DFT results

At the HSE06 ΔSCF on r²SCAN+rVV10 geometries level, a surface N atom (bonded to 2 Si, and to Si of the adsorbate; 0.2 Å below the adsorbate-free surface's top heavy atom) beside intact adsorbed SiH2(NHtBu)2 on bare (0001) β-Si3N4 (adsorption density 0.67 nm⁻²) (remark: its lab check passed, but had no case like this; the surface is metastable, as it has a lower form; partly dissociated, with a bond stretched by over 18%; at best metastable, as a reacted form is lower) shows a core-level N 1s binding energy (from the vacuum level of the adsorbate-free surface, calibrated to one measured line) of 402.94 eV and a core-level N 1s binding-energy shift (relative to the substrate's own line) of 0.28 eV.